Simulation summary

Q: What does CHGNet 0.3.0 (machine-learned potential) give for trigonal SrRuFeO$_{6}$ (P$\bar{3}$1c) (under biaxial strain of -1.5% in the (0001) plane)?
A: The E(ε) − E(0) is 2.004 meV/atom and the average in-plane stress (tensile positive) is -1.608 GPa.

Task: estimate the PET-OMat-S (machine-learned potential) result for tetragonal Ni$_{5}$LiP (P4/mmm) (under uniaxial strain of +4.5% in the [110] direction).
Answer: E(ε) − E(0) 10.30 meV/atom and longitudinal stress in uniaxial tension (+) or compression (−) 5.841 GPa

Task: estimate the rVV10 result for triclinic C$_{9}$H$_{5}$N (P$\bar{1}$) (under biaxial strain of +3% in the (010) plane).
Answer: E(ε) − E(0) 2.543 meV/atom and average in-plane stress (tensile positive) 1.162 GPa

Task: estimate the PBEsol result for monoclinic In$_{8}$AlGaAs$_{10}$ (Cm) (under uniaxial strain of +2% in the [010] direction).
Answer: E(ε) − E(0) 2.538 meV/atom and longitudinal stress in uniaxial tension (+) or compression (−) 1.510 GPa

Q: What does PBEsol give for monoclinic In$_{5}$AlGa$_{2}$PAs$_{7}$ (Pm) (under biaxial strain of -3% in the (100) plane)?
A: The E(ε) − E(0) is 17.80 meV/atom and the average in-plane stress (tensile positive) is -3.715 GPa.

Q: What does MACE-MPA-0 (machine-learned potential) give for hexagonal Zr$_{6}$IrSb$_{2}$ (P$\bar{6}$2m) (+2.4% biaxial strain parallel to (0001), zero out-of-plane strain)?
A: The E(ε) − E(0) is 20.28 meV/atom and the average in-plane stress (tensile positive) is 5.869 GPa.

Task: estimate the rVV10 result for triclinic C$_{6}$H$_{16}$B$_{2}$Cl$_{4}$N$_{2}$ (P$\bar{1}$) (under biaxial strain of +4.5% in the (001) plane).
Answer: E(ε) − E(0) 2.748 meV/atom and average in-plane stress (tensile positive) 0.847 GPa

Task: estimate the optB88-vdW result for monoclinic PdHF$_{6}$ (C2/m) (under biaxial strain of -0.75% in the (001) plane).
Answer: E(ε) − E(0) 0.274 meV/atom and average in-plane stress (tensile positive) -0.413 GPa

Task: estimate the r2SCAN result for rhombohedral Sn$_{3}$Ge$_{12}$Si (R3m) (under biaxial strain of -1.6% in the (0001) plane) (remark: doubtful).
Answer: E(ε) − E(0) 6.228 meV/atom

Task: estimate the SevenNet-l3i5 (machine-learned potential) result for Sc5AgS8 (F-43m) (+0.5% biaxial strain in the (111) plane).
Answer: E(ε) − E(0) 0.359 meV/atom and average in-plane stress (tensile positive) 0.514 GPa

Q: What does PET-OMat-S (machine-learned potential) give for monoclinic Ca$_{5}$S$_{4}$Se (C2/m) (shear strain of +1.5% between the [001] and [010] directions)?
A: The E(ε) − E(0) is 0.697 meV/atom and the τ$_{shear}$ is 0.623 GPa.

Task: estimate the LDA result for tetragonal Ni$_{3}$Pt$_{4}$Cu (P4/mmm) (under uniaxial strain of +2% in the [001] direction).
Answer: E(ε) − E(0) 2.387 meV/atom and longitudinal stress in uniaxial tension (+) or compression (−) 3.198 GPa

Q: What does r2SCAN give for rhombohedral MgIn$_{2}$HfO$_{6}$ (R$\bar{3}$) ([1$\bar{1}$00] axis strained by -1.5%, remaining dimensions unchanged)?
A: The E(ε) − E(0) is 2.716 meV/atom and the longitudinal stress in uniaxial tension (+) or compression (−) is -4.291 GPa.

Q: What does PBEsol give for Ca2AsI (P3m1) (+2.25% shear strain between [0001] and [1-100])?
A: The E(ε) − E(0) is -0.105 meV/atom and the τ$_{shear}$ is -0.043 GPa.

Task: estimate the PET-OMat-S (machine-learned potential) result for orthorhombic Gd$_{2}$NiZn$_{3}$ (Pmm2) (under uniaxial strain of -0.75% in the [010] direction).
Answer: E(ε) − E(0) 0.278 meV/atom and longitudinal stress in uniaxial tension (+) or compression (−) -0.567 GPa

Q: What does MACE-MPA-0 (machine-learned potential) give for orthorhombic In$_{2}$Al$_{2}$PAs$_{3}$ (Cmm2) (under biaxial strain of +3% in the (001) plane)?
A: The E(ε) − E(0) is 9.818 meV/atom and the average in-plane stress (tensile positive) is 2.101 GPa.

Q: What does SevenNet-l3i5 (machine-learned potential) give for NaSbO3 (Cmcm) (+2% uniaxial strain along [010], other dimensions held)?
A: The E(ε) − E(0) is 3.758 meV/atom and the longitudinal stress in uniaxial tension (+) or compression (−) is 4.913 GPa.

Q: What does SevenNet-l3i5 (machine-learned potential) give for tetragonal BeMn$_{3}$Te$_{4}$ (P$\bar{4}$m2) (under uniaxial strain of +0.75% in the [110] direction)?
A: The E(ε) − E(0) is 0.149 meV/atom and the longitudinal stress in uniaxial tension (+) or compression (−) is 0.208 GPa.

Task: estimate the r2SCAN result for rhombohedral KNaSr$_{2}$Cl$_{6}$ (R3) (under biaxial strain of -0.8% in the (10$\bar{1}$0) plane).
Answer: E(ε) − E(0) 0.467 meV/atom and average in-plane stress (tensile positive) -0.218 GPa

Task: estimate the PBEsol result for SnGe3Se3Te (Amm2) (+2% biaxial strain in the (100) plane).
Answer: E(ε) − E(0) 5.459 meV/atom and average in-plane stress (tensile positive) 1.833 GPa

Task: estimate the PET-MAD-S 1.6 (machine-learned potential) result for orthorhombic YRuIr (Imma) (-3.6% biaxial strain parallel to (001), zero out-of-plane strain).
Answer: E(ε) − E(0) 57.30 meV/atom and average in-plane stress (tensile positive) -15.85 GPa

Q: What does MACE-MPA-0 (machine-learned potential) give for monoclinic NpSi$_{2}$ (neptunium disilicide) (C2/c) (under uniaxial strain of +2.4% in the [010] direction)?
A: The E(ε) − E(0) is 5.624 meV/atom and the longitudinal stress in uniaxial tension (+) or compression (−) is 3.988 GPa.

Q: What does PET-MAD-S 1.6 (machine-learned potential) give for trigonal Hf$_{10}$Ga$_{6}$N (P$\bar{3}$1m) (shear strain of +0.75% between the [11$\bar{2}$0] and [1$\bar{1}$00] directions)?
A: The E(ε) − E(0) is 0.243 meV/atom and the τ$_{shear}$ is 0.609 GPa.

Q: What does r²SCAN+rVV10 give for monoclinic Sn$_{3}$HfSSe$_{7}$ (Cm) (under uniaxial strain of +1% in the [010] direction)?
A: The E(ε) − E(0) is 0.877 meV/atom and the longitudinal stress in uniaxial tension (+) or compression (−) is 1.078 GPa.